{"formula": "hexagonal Ti", "sg": "P63/mmc", "case": "Pd_i center", "xc": "DFT (r2SCAN)", "Pd magnetic moment [μB]": 0, "relaxation volume [Å3]": 16.9, "d_min(Pd-Ti) [angstrom]": 2.35}